Ba2V2Te2O11 in P21/m by r2SCAN+D4 -> formation energy -2.38 eV/atom
Bi3O4Cl in C2/c by r2SCAN, corrected for spin-orbit coupling -> formation energy -1.19 eV/atom